First-principles data

r²SCAN+rVV10 run on amorphous Ta54Hf31Si9Zr6 oxide (remark: a learned potential made the glass) finished: ρ = 7.633 g/cm³, Young's modulus = 96.2 GPa, average coordination number of the cations = 5.80, bond length averaged over all bonds = 2.004 angstrom, per-atom formation energy = -3.24 eV/atom
r²SCAN+rVV10 run on a-As17Te19Se59S5 (remark: a learned potential made the glass) finished: ρ = 4.608 g/cm³, Young's modulus = 15.2 GPa, CN_avg = 2.25, bond length averaged over all bonds = 2.471 angstrom, per-atom formation energy = 0.0439 eV/atom
r²SCAN+rVV10 run on amorphous Zn45Ge24Sn23Ga8 oxide (remark: a learned potential made the glass) finished: ρ = 5.489 g/cm³, Young's modulus = 96.2 GPa, average coordination number of the cations = 4.71, bond length averaged over all bonds = 1.957 angstrom, per-atom formation energy = -1.71 eV/atom
r²SCAN+rVV10 run on amorphous Al50Hf36Ta14 oxide (remark: a learned potential made the glass) finished: ρ = 6.588 g/cm³, Young's modulus = 141 GPa, average coordination number of the cations = 5.35, bond length averaged over all bonds = 1.959 angstrom, per-atom formation energy = -3.38 eV/atom
r²SCAN+rVV10 run on amorphous Sn55In22Al13Zn10 oxide (remark: a learned potential made the glass) finished: ρ = 6.253 g/cm³, Young's modulus = 121 GPa, average coordination number of the cations = 5.51, bond length averaged over all bonds = 2.049 angstrom, per-atom formation energy = -1.92 eV/atom
DFT (r2SCAN) run on non-crystalline Fe5Co4Nb (remark: a learned potential made the glass) finished: ρ = 8.270 g/cm³, CN_avg = 12.7, bond length averaged over all bonds = 2.602 angstrom, per-atom formation energy = 0.0817 eV/atom
r²SCAN+rVV10 run on Ti17.1Al14.3Hf4.3O64.3 glass (remark: a learned potential made the glass) finished: ρ = 4.413 g/cm³, Young's modulus = 135 GPa, average coordination number of the cations = 5.32, bond length averaged over all bonds = 1.918 angstrom, per-atom formation energy = -3.32 eV/atom
r²SCAN+rVV10 run on Al15.2Hf14.4Mg9.4O61 glass (remark: a learned potential made the glass) finished: ρ = 6.114 g/cm³, Young's modulus = 159 GPa, average coordination number of the cations = 5.41, bond length averaged over all bonds = 1.998 angstrom, per-atom formation energy = -3.37 eV/atom
r²SCAN+rVV10 run on amorphous Al72Si28 oxynitride with 19% N (remark: a learned potential made the glass) finished: ρ = 2.905 g/cm³, Young's modulus = 148 GPa, average coordination number of the cations = 4.28, bond length averaged over all bonds = 1.777 angstrom, per-atom formation energy = -2.72 eV/atom
r²SCAN+rVV10 run on SiTeSe glass (atomic ratio Si:Te:Se = 31:19:50) (remark: a learned potential made the glass) finished: ρ = 3.631 g/cm³, Young's modulus = 12.8 GPa, CN_avg = 2.63, bond length averaged over all bonds = 2.364 angstrom, per-atom formation energy = -0.282 eV/atom
r²SCAN+rVV10 run on amorphous Si75Zr25 oxynitride with 14% N (remark: a learned potential made the glass) finished: ρ = 3.132 g/cm³, Young's modulus = 94.6 GPa, average coordination number of the cations = 4.41, bond length averaged over all bonds = 1.787 angstrom, per-atom formation energy = -2.80 eV/atom
r²SCAN+rVV10 run on AsTeS glass (atomic ratio As:Te:S = 5:16:79) (remark: a learned potential made the glass) finished: ρ = 2.897 g/cm³, Young's modulus = 12.4 GPa, CN_avg = 2.09, bond length averaged over all bonds = 2.232 angstrom, per-atom formation energy = 0.102 eV/atom
r²SCAN+rVV10 run on SiSe glass (atomic ratio Si:Se = 34:66) (remark: a learned potential made the glass) finished: ρ = 3.226 g/cm³, Young's modulus = 12.9 GPa, CN_avg = 2.68, bond length averaged over all bonds = 2.293 angstrom, per-atom formation energy = -0.390 eV/atom
r²SCAN+rVV10 run on amorphous Si39Al32B29 oxide (remark: a learned potential made the glass) finished: ρ = 2.391 g/cm³, Young's modulus = 66.9 GPa, average coordination number of the cations = 3.82, bond length averaged over all bonds = 1.620 angstrom, per-atom formation energy = -2.88 eV/atom
DFT (r2SCAN) run on non-crystalline TaCu (atomic ratio Ta:Cu = 67:33) (remark: a learned potential made the glass) finished: ρ = 14.49 g/cm³, CN_avg = 12.5, bond length averaged over all bonds = 2.856 angstrom, per-atom formation energy = 0.171 eV/atom
DFT (r2SCAN) run on non-crystalline WMo (atomic ratio W:Mo = 59:41) (remark: a learned potential made the glass) finished: ρ = 15.04 g/cm³, CN_avg = 12.9, bond length averaged over all bonds = 2.888 angstrom, per-atom formation energy = 0.374 eV/atom